Computed values

gallium vanadate (GaVO4) (C2/m)
functional: r2SCAN+U
rigidity modulus: 58 GPa
modulus of elasticity: 155 GPa

Sr2SeS (R-3m)
functional: strained cells' levels (r2SCAN, without spin-orbit coupling)
valence-band deformation potential: 2.4 eV